We ran DFT (PBE) on rock-salt PbTe [Fm-3m] (-1% biaxial strain in the (110) plane) and found that its lowest zone-center optical phonon frequency (negative if imaginary) is 24.36 1/cm.

We ran MACE-MPA-0+D3(BJ) (machine-learned potential) on cadmium chloride [R-3m] (+1.5% [1-100]/[0001] shear strain) and found that its lowest zone-center optical phonon frequency (negative if imaginary) is 119.1 1/cm.

When tetragonal TlS [I4/mcm] (on the lattice of TlSe) is calculated with PET-OMat-S (machine-learned potential), the lowest zone-center optical phonon frequency (negative if imaginary) is -29.15 1/cm.

When ZrGeSiO₆ [P2] is calculated with rigid-ion Morse (force field), the lowest zone-center optical phonon frequency (negative if imaginary) is -38.65 1/cm.

We ran PET-OMAD-S (machine-learned potential) on PtAu [P-6m2] and found that its lowest zone-center optical phonon frequency (negative if imaginary) is 40.33 1/cm.

We ran DFT (PBEsol) on α-tungsten trioxide [P4/nmm] and found that its lowest zone-center optical phonon frequency (negative if imaginary) is -157.0 1/cm.

When h-BN [P63/mmc] is calculated with DFT-LDA, the lowest zone-center optical phonon frequency (negative if imaginary) is 35.41 1/cm.

We ran EAM (force field) on Co7PtPd6 [P4/mmm] and found that its lowest zone-center optical phonon frequency (negative if imaginary) is 35.92 1/cm.

We ran DFT (PBEsol) on LuAlP2 [P3m1] (on the lattice of ScAlP2) and found that its lowest zone-center optical phonon frequency (negative if imaginary) is 34.71 1/cm.

We ran DFT (PBE) on cubic barium zirconate (under biaxial strain of +2.4% in the (110) plane, other dimensions fixed) and found that its lowest zone-center optical phonon frequency (negative if imaginary) is 16.29 1/cm, its mean electronic dielectric constant ε_∞ is 4.887 and its n_∞ (orientational average) is 2.211. Measurements on unstrained BaZrO3 (Pm-3m) find an electronic permittivity of 4.

When B2 ruthenium aluminide [Pm-3m] (+3% isotropic strain within the (001) plane) is calculated with DFT (PBE), the lowest zone-center optical phonon frequency (negative if imaginary) is 283.1 1/cm.

When ordered Hf₀.₅Zr₀.₅O₂ [P-4m2] (-2% isotropic strain within the (001) plane) is calculated with DFT (PBEsol), the lowest zone-center optical phonon frequency (negative if imaginary) is 125.3 1/cm.

When ordered Na₀.₈Li₀.₂H [I4/mmm] is calculated with DFT (PBE), the lowest zone-center optical phonon frequency (negative if imaginary) is -259.5 1/cm and the mean electronic dielectric constant ε_∞ is 3.245.

We ran PBE+D3(BJ) on InGa3SeS3 [P3m1] (-0.8% biaxial strain in the (0001) plane) and found that its lowest zone-center optical phonon frequency (negative if imaginary) is 20.16 1/cm.

When SnFCl [P4/nmm] is calculated with DFT (PBEsol), the lowest zone-center optical phonon frequency (negative if imaginary) is -55.32 1/cm.

When a nanosheet of niobium diselenide (-2.4% equibiaxial in-plane strain) is calculated with GFN1-xTB (tight binding), the lowest zone-center optical phonon frequency (negative if imaginary) is 96.92 1/cm.

We ran DFT (PBEsol) on Sr₂PbSnO₆ [Fm-3m] and found that its lowest zone-center optical phonon frequency (negative if imaginary) is -207.1 1/cm.

When MgHf₂Nb [Pmm2] is calculated with PET-OMAD-S (machine-learned potential), the lowest zone-center optical phonon frequency (negative if imaginary) is 66.37 1/cm.

We ran vdW-DF-cx on ordered InSe₀.₅S₀.₅ [P-6m2] (+3% isotropic strain within the (0001) plane) and found that its lowest zone-center optical phonon frequency (negative if imaginary) is 24.44 1/cm.

When theta-alumina [C2/m] (+1.12% [001]/[010] shear strain) is calculated with DFT (PBE), the lowest zone-center optical phonon frequency (negative if imaginary) is 188.9 1/cm.

We ran DFT (PBEsol) on ordered Sn₀.₇₅Si₀.₂₅O₂ [R-3] (+2.4% isotropic strain within the (0001) plane) and found that its lowest zone-center optical phonon frequency (negative if imaginary) is 93.98 1/cm.

When β-tin Si [I41/amd] is calculated with DFT (PBE), the lowest zone-center optical phonon frequency (negative if imaginary) is 130.2 1/cm.

When Al₄P₂AsSb [Pmm2] is calculated with DFT (PBEsol), the lowest zone-center optical phonon frequency (negative if imaginary) is 68.09 1/cm.

When Co₂Ni₂GeSi₃ [Pm] is calculated with PET-OMat-S (machine-learned potential), the lowest zone-center optical phonon frequency (negative if imaginary) is 132.3 1/cm.